When lanthanum manganese titanium sulfide (La2MnTiS6) (P2_1/c, monoclinic) is calculated with r2SCAN meta-GGA, the elastic constant (C11) is 99.8 GPa, the elastic constant (C12) is 58.6 GPa, the elastic constant (C13) is 53.9 GPa, the elastic constant (C22) is 126 GPa, the elastic constant (C23) is 60.7 GPa and the elastic constant (C33) is 133 GPa.

We ran r2SCAN meta-GGA on Cu3NbSe3S (R3m, rhombohedral) and found that its elastic constant (C11) is 75.4 GPa, its elastic constant (C12) is 22.3 GPa, its elastic constant (C13) is 25.0 GPa, its elastic constant (C33) is 63.8 GPa, its elastic constant (C44) is 29.6 GPa and its elastic constant (C14) is 7.2 GPa.

We ran r2SCAN meta-GGA on intermetallic YScRh2 (P4/mmm, tetragonal) and found that its elastic constant (C11) is 195 GPa, its elastic constant (C12) is 86.4 GPa, its elastic constant (C13) is 107 GPa, its elastic constant (C33) is 192 GPa, its elastic constant (C44) is 44.0 GPa and its elastic constant (C66) is 43.5 GPa.

When ScZr4Co5 (P4/mmm) is calculated with r2SCAN meta-GGA, the elastic constant (C11) is 223 GPa, the elastic constant (C12) is 77.9 GPa, the elastic constant (C13) is 74.4 GPa, the elastic constant (C33) is 222 GPa, the elastic constant (C44) is 66.0 GPa and the elastic constant (C66) is 67.4 GPa.

When SrIr2GeSi (I4mm, tetragonal) is calculated with r2SCAN meta-GGA, the elastic constant (C11) is 267 GPa, the elastic constant (C12) is 93.9 GPa, the elastic constant (C13) is 56.8 GPa, the elastic constant (C33) is 120 GPa, the elastic constant (C44) is 81.8 GPa and the elastic constant (C66) is 118 GPa.

When LaZr9O20 (P1) is calculated with r2SCAN meta-GGA, the elastic constant (C24) is 31.1 GPa, the elastic constant (C25) is -1.1 GPa, the elastic constant (C26) is -23.6 GPa, the elastic constant (C34) is -19.0 GPa, the elastic constant (C35) is 43.4 GPa and the elastic constant (C36) is -11.6 GPa.

We ran r2SCAN meta-GGA on SrCa2SbO6 (P1, triclinic) and found that its elastic constant (C24) is -1.2 GPa, its elastic constant (C25) is -4.8 GPa, its elastic constant (C26) is 10.0 GPa, its elastic constant (C34) is 0.1 GPa, its elastic constant (C35) is 9.9 GPa and its elastic constant (C36) is -6.1 GPa.

When scandium indium oxide (Sc2In4O9) (P-3c1, trigonal) is calculated with r2SCAN meta-GGA, the elastic constant (C11) is 303 GPa, the elastic constant (C12) is 158 GPa, the elastic constant (C13) is 122 GPa, the elastic constant (C33) is 241 GPa, the elastic constant (C44) is 71.9 GPa and the elastic constant (C14) is 7.7 GPa.

When ZnB3O4(OH)3 (P2_1/c, monoclinic) is calculated with r2SCAN meta-GGA, the elastic constant (C46) is -5.7 GPa.

When intermetallic MnAu8Al2 (P-1, triclinic) is calculated with r2SCAN meta-GGA, the elastic constant (C45) is -0.9 GPa, the elastic constant (C46) is -4.5 GPa and the elastic constant (C56) is 3.4 GPa.

When Sc7AsS5 (Cmcm, orthorhombic) is calculated with r2SCAN meta-GGA, the elastic constant (C11) is 176 GPa, the elastic constant (C12) is 74.0 GPa, the elastic constant (C13) is 58.8 GPa, the elastic constant (C22) is 159 GPa, the elastic constant (C23) is 69.4 GPa and the elastic constant (C33) is 175 GPa.

We ran r2SCAN meta-GGA on intermetallic YAuZn2 (Cmcm, orthorhombic) and found that its elastic constant (C44) is 34.4 GPa, its elastic constant (C55) is 52.7 GPa and its elastic constant (C66) is 19.5 GPa.

We ran r2SCAN meta-GGA on Ga2P3O9F3 (P6_3/m, hexagonal) and found that its elastic constant (C11) is 67.9 GPa, its elastic constant (C12) is -5.6 GPa, its elastic constant (C13) is 16.9 GPa, its elastic constant (C33) is 158 GPa and its elastic constant (C44) is 20.4 GPa.

When tantalum cobalt aluminum antimonide (Ta2Co2AlSb) (I-42d, tetragonal) is calculated with r2SCAN meta-GGA, the elastic constant (C11) is 345 GPa, the elastic constant (C12) is 106 GPa, the elastic constant (C13) is 104 GPa, the elastic constant (C33) is 338 GPa, the elastic constant (C44) is 96.4 GPa and the elastic constant (C66) is 97.5 GPa.

We ran r2SCAN meta-GGA on CaBi(BF4)F6 (P2_1/c, monoclinic) and found that its elastic constant (C44) is 26.7 GPa, its elastic constant (C55) is 9.6 GPa, its elastic constant (C66) is 16.3 GPa, its elastic constant (C15) is 4.1 GPa, its elastic constant (C25) is -0.7 GPa and its elastic constant (C35) is 6.7 GPa.

When scandium hafnium silicide (Sc3HfSi8) (Pmm2, orthorhombic) is calculated with r2SCAN meta-GGA, the elastic constant (C11) is 256 GPa, the elastic constant (C12) is 78.9 GPa, the elastic constant (C13) is 42.6 GPa, the elastic constant (C22) is 200 GPa, the elastic constant (C23) is 71.3 GPa and the elastic constant (C33) is 123 GPa.

When intermetallic Li4Ba (P6_3/mmc, hexagonal) is calculated with r2SCAN meta-GGA, the elastic constant (C11) is 20.8 GPa, the elastic constant (C12) is 6.7 GPa, the elastic constant (C13) is 7.3 GPa, the elastic constant (C33) is 18.6 GPa and the elastic constant (C44) is 4.1 GPa.

When Cu3WO6 (Pa-3) is calculated with r2SCAN meta-GGA, the elastic constant (C11) is 202 GPa, the elastic constant (C12) is 95.1 GPa and the elastic constant (C44) is 60.7 GPa.

We ran r²SCAN+rVV10 on SrTeS3 (P2_12_12_1, orthorhombic) and found that its elastic constant (C11) is 36.9 GPa, its elastic constant (C12) is 24.1 GPa, its elastic constant (C13) is 17.3 GPa, its elastic constant (C22) is 62.2 GPa, its elastic constant (C23) is 39.6 GPa and its elastic constant (C33) is 74.2 GPa.

When intermetallic BaIrSn (C2/m, monoclinic) is calculated with r2SCAN meta-GGA, the elastic constant (C46) is 8.2 GPa.

We ran r2SCAN meta-GGA on ScMgInSn (Pmmm) and found that its elastic constant (C11) is 118 GPa, its elastic constant (C12) is 45.0 GPa, its elastic constant (C13) is 43.8 GPa, its elastic constant (C22) is 98.3 GPa, its elastic constant (C23) is 42.8 GPa and its elastic constant (C33) is 93.3 GPa.

We ran r2SCAN meta-GGA on Ti6CO3N2 (C2/m, monoclinic) and found that its elastic constant (C11) is 458 GPa, its elastic constant (C12) is 136 GPa, its elastic constant (C13) is 145 GPa, its elastic constant (C22) is 442 GPa, its elastic constant (C23) is 171 GPa and its elastic constant (C33) is 429 GPa.

When rubidium vanadium chloride (Rb3VCl6) (C2/c, monoclinic) is calculated with r²SCAN+U+rVV10, the elastic constant (C44) is 11.2 GPa, the elastic constant (C55) is 10.9 GPa, the elastic constant (C66) is 10.1 GPa, the elastic constant (C15) is -0.3 GPa, the elastic constant (C25) is 1.1 GPa and the elastic constant (C35) is 1.2 GPa.

We ran r2SCAN meta-GGA on intermetallic NbMnCoPt (Pmmm, orthorhombic) and found that its elastic constant (C11) is 238 GPa, its elastic constant (C12) is 149 GPa, its elastic constant (C13) is 143 GPa, its elastic constant (C22) is 335 GPa, its elastic constant (C23) is 149 GPa and its elastic constant (C33) is 281 GPa.